InAs, Nᵢ | the study of a defect (r2SCAN+rVV10, against HSE06's band edges) | defect formation enthalpy at mid-gap EF under the growth conditions most favourable to the defect 3.86 eV | energy to form the interstitial from its elemental reservoir at a mid-gap Fermi level 2.83 eV
α-Ga₄GeO₈, Ir(Ge) | the study of a defect (r2SCAN, against HSE06's band edges) | defect formation enthalpy at mid-gap EF under the growth conditions most favourable to the defect 0.63 eV